At the PBEsol level, V:HfO2, tetragonal P42/nmc, 12.5% cation-site substitution with 3.12% cation-site vacancies as charge compensation (zero pressure, one Hf27V4O64 SQS) (remark: the same calculation in r2SCAN+rVV10 missed its lab check; the tetragonal cell is distorted, and is tetragonal only on average) shows a relative energy (polar Pca2_1 phase = 0) of -13.6 meV per formula unit.
According to PBEsol, P42/nmc-phase ZrO2 with 12.5% Ce on the cation sublattice, dopants filling neighbouring cation planes one by one, the planes normal to the c axis of the polar phase (no applied stress or strain, modeled with a Zr28Ce4O64 cell) (remark: the same calculation in r2SCAN+rVV10 missed its lab check) has a relative energy (polar Pca2_1 phase = 0) of -1.4 meV per formula unit.
According to r²SCAN, tetragonal (P42/nmc) Hf0.5Zr0.5O2 with Lu on 18.8% of the cation sites and compensating vacancies on 4.69% of the O sites (stress-free, one quasi-random Hf13Zr13Lu6O61 cell) (remark: the same calculation in r2SCAN+rVV10 missed its lab check; the polar phase is strongly distorted; the tetragonal cell has distorted in this method; nearer to cubic than to tetragonal) has a relative energy (polar Pca2_1 phase = 0) of -40.6 meV per formula unit.
According to r²SCAN, yttrium-doped tetragonal ZrO2 (P42/nmc) with a dopant cation fraction of 12.5%, compensating oxygen vacancies at a site fraction of 3.12% and the dopants filling neighboring cation planes one by one along the polar phase's c direction (no applied stress or strain, modeled with a Zr28Y4O62 cell) (remark: the same calculation in r2SCAN+rVV10 missed its lab check; the polar phase is strongly distorted) has a relative energy (polar Pca2_1 phase = 0) of -29.1 meV per formula unit.
According to LDA, Gd+Ta co-substituted Hf0.5Zr0.5O2 with the tetragonal P42/nmc structure (cation-site fractions: 12.5% Gd, 12.5% Ta) (zero pressure, one Hf12Zr12Gd4Ta4O64 SQS) (remark: the same calculation in r2SCAN+rVV10 missed its lab check) has a relative energy (polar Pca2_1 phase = 0) of -10.4 meV per formula unit.
At the r²SCAN level, non-polar orthorhombic (Pbcn) HfO2 with Ce on 12.5% of the cation sites (stress-free, one quasi-random Hf28Ce4O64 cell) (remark: not checked against measurements) shows a relative energy (polar Pca2_1 phase = 0) of 24.1 meV per formula unit.
According to PBEsol, tetragonal (P42/nmc) HfO2 with Ce on 6.25% of the cation sites, the dopants occupying adjacent cation planes in turn, normal to the b axis of the polar phase (no applied stress or strain, modeled with a Hf30Ce2O64 cell) (remark: the same calculation in r2SCAN+rVV10 missed its lab check) has a relative energy (polar Pca2_1 phase = 0) of 62.1 meV per formula unit.
At the r²SCAN+rVV10 level, HfO2 in the antipolar Pbca structure, dual-substituted on the cation sublattice with 3.12% La and 3.12% Nb (zero pressure, one Hf30LaNbO64 SQS) (remark: not checked against measurements) shows a relative energy (polar Pca2_1 phase = 0) of -19.9 meV per formula unit.
According to HSE06 on r²SCAN+rVV10 geometries, antipolar orthorhombic (Pbca) HfO2 with Ta on 12.5% of the cation sites and N on 6.25% of the anion sites (stress-free, one quasi-random Hf28Ta4O60N4 cell) (remark: not checked against measurements) has a relative energy (polar Pca2_1 phase = 0) of -6.3 meV per formula unit.
At the r²SCAN+rVV10 level, non-polar orthorhombic (Pbcn) HfO2 with Y on 6.25% of the cation sites and compensating vacancies on 1.56% of the O sites, with the dopants filling adjacent cation planes in turn, normal to the polar phase's b axis (no applied stress or strain, modeled with a Hf30Y2O63 cell) (remark: not checked against measurements) shows a relative energy (polar Pca2_1 phase = 0) of 89.9 meV per formula unit.
According to LDA, Cr-doped monoclinic Hf0.5Zr0.5O2 (P21/c) with Cr on 6.25% of cation sites and charge-compensating vacancies on 1.56% of O sites (zero pressure, one Hf15Zr15Cr2O63 SQS) (remark: not checked against measurements) has a relative energy (polar Pca2_1 phase = 0) of -40.0 meV per formula unit.
According to r²SCAN+rVV10, monoclinic (P21/c) Hf0.5Zr0.5O2 with Co on 9.38% of the cation sites and compensating vacancies on 4.69% of the O sites (stress-free, one quasi-random Zr15Hf14Co3O61 cell) (remark: not checked against measurements) has a relative energy (polar Pca2_1 phase = 0) of -34.8 meV per formula unit.
According to r²SCAN+rVV10, Ga-doped monoclinic HfO2 (P21/c) with Ga on 18.8% of cation sites and charge-compensating vacancies on 4.69% of O sites (zero pressure, one Hf26Ga6O61 SQS) (remark: not checked against measurements) has a relative energy (polar Pca2_1 phase = 0) of -66.1 meV per formula unit.
At the HSE06 on r²SCAN+rVV10 geometries level, monoclinic (P21/c) Hf0.5Zr0.5O2 with Ce on 9.38% of the cation sites (stress-free, one quasi-random Zr15Hf14Ce3O64 cell) (remark: not checked against measurements) shows a relative energy (polar Pca2_1 phase = 0) of -46.7 meV per formula unit.
According to PBEsol, Ga,F-codoped monoclinic ZrO2 (P21/c) with Ga on 3.12% of cation sites and F on 1.56% of anion sites (zero pressure, one Zr31GaO63F SQS) (remark: not checked against measurements) has a relative energy (polar Pca2_1 phase = 0) of -50.4 meV per formula unit.
According to r²SCAN+rVV10, antipolar orthorhombic ZrO2 (Pbca) with 3.12 cat.% Y, 3.12 cat.% Sc and charge-compensating oxygen vacancies (1.56% of O sites) (zero pressure, one Zr30YScO63 SQS) (remark: not checked against measurements) has a relative energy (polar Pca2_1 phase = 0) of -9.6 meV per formula unit.
According to LDA, Be-doped monoclinic ZrO2 (P21/c) with Be on 6.25% of cation sites and charge-compensating vacancies on 3.12% of O sites (zero pressure, one Zr30Be2O62 SQS) (remark: not checked against measurements) has a relative energy (polar Pca2_1 phase = 0) of -46.5 meV per formula unit.
According to PBEsol, P42/nmc-phase ZrO2 whose cation sites are 9.38% Mg and whose O sites are 4.69% vacant, the vacancies compensating the dopant (zero pressure, one Zr29Mg3O61 SQS) (remark: the same calculation in r2SCAN+rVV10 missed its lab check; a more distorted form of the stress-free polar phase is lower) has a relative energy (polar Pca2_1 phase = 0) of -41.0 meV per formula unit.
At the LDA level, Yb-doped monoclinic Hf0.5Zr0.5O2 (P21/c) with Yb on 12.5% of cation sites and charge-compensating vacancies on 3.12% of O sites (zero pressure, one Hf14Zr14Yb4O62 SQS) (remark: not checked against measurements) shows a relative energy (polar Pca2_1 phase = 0) of -19.9 meV per formula unit.
At the PBEsol level, the monoclinic polymorph of ZrO2 (P21/c) with 12.5% overall cation-site Ge occupancy built up by filling adjacent cation layers in turn parallel to the bc plane of the polar phase (no applied stress or strain, modeled with a Zr28Ge4O64 cell) (remark: not checked against measurements) shows a relative energy (polar Pca2_1 phase = 0) of -33.9 meV per formula unit.
At the PBEsol level, Pbca Hf0.5Zr0.5O2 doped with 6.25% Al on the cation sublattice, with 1.56% charge-compensating plus 1.56% uncompensated vacancies on the O sublattice (zero pressure, one Hf15Zr15Al2O62 SQS) (remark: not checked against measurements) shows a relative energy (polar Pca2_1 phase = 0) of 7.1 meV per formula unit.
According to HSE06 on r²SCAN+rVV10 geometries, monoclinic P21/c ZrO2 with 3.12% Si substitution on the cation sublattice and 3.12% uncompensated vacancies on the O sublattice (zero pressure, one Zr31SiO62 SQS) (remark: not checked against measurements) has a relative energy (polar Pca2_1 phase = 0) of -59.6 meV per formula unit.
According to LDA, P42/nmc-phase Hf0.5Zr0.5O2 whose cation sites are 3.12% Co and whose O sites are 1.56% vacant, the vacancies compensating the dopant (zero pressure, one Zr16Hf15CoO63 SQS) (remark: the same calculation in r2SCAN+rVV10 missed its lab check) has a relative energy (polar Pca2_1 phase = 0) of 23.3 meV per formula unit.
At the r²SCAN level, the P21/c monoclinic phase of Hf0.5Zr0.5O2 with N dopants at 9.38% of anion sites and charge-neutralizing O vacancies at 4.69% of sites (zero pressure, one Hf16Zr16O55N6 SQS) (remark: not checked against measurements; a more distorted form of the stress-free polar phase is lower) shows a relative energy (polar Pca2_1 phase = 0) of -74.9 meV per formula unit.